According to GGA-PBEsol, an Ag dopant on an Au site (Ag(Au)) in AuLa₂Ni₄Sb₃ (space group P4̄m2, #115) (1 in 4) has a substitution energy of 0.44 eV.